Computed values

We ran r2SCAN on HSE06 geometries on vanadium (V, which isn't a vacancy) on Ti's site in anatase TiO2 (I41/amd) (charge +2, spin 1/2, about C1 symmetry, nucleus: Ti with 6 O at 1.84 to 2.07 Å, 2.07 Å from the atom with the most spin) (remark: hardly checked against measurements for such a metal; a lower, rearranged state exists; in a test radical the isotropic part was over 25% off the all-electron value) and found that its isotropic ⁴⁷Ti hyperfine coupling a is 4.81 MHz and its axial ⁴⁷Ti hyperfine coupling b (A∥ = a + 2b) is -0.22 MHz.

We ran PBEsol on HSE06 geometries on the Ti(Hf)-N(O) associate in monoclinic hafnium dioxide (charge 0, spin 1/2, on the O site with 3 Hf at a mean 2.08 Å, about C1 symmetry, nucleus: Ti with 6 O at 1.87 to 2.29 Å and 1 N at 1.95 Å, part of the defect, 1.95 Å from the atom with the most spin) (remark: transition-metal guests' couplings missed their lab check; this charge is never the stable one) and found that its isotropic ⁴⁷Ti hyperfine coupling a is 3.57 MHz and its axial ⁴⁷Ti hyperfine coupling b (A∥ = a + 2b) is -0.38 MHz.

We ran hybrid DFT (HSE06) on the v(Mg)-Ti(Mg) associate in magnesia (MgO) (charge -1, spin 1/2, about Cs symmetry, nucleus: Ti with 6 O at 1.95 to 2.17 Å, part of the defect and with the most spin) (remark: transition-metal guests' couplings missed their lab check; much of the isotropic part may be the PAW potential's error; the orbital term is left out, and may be large) and found that its isotropic ⁴⁷Ti hyperfine coupling a is 44.3 MHz.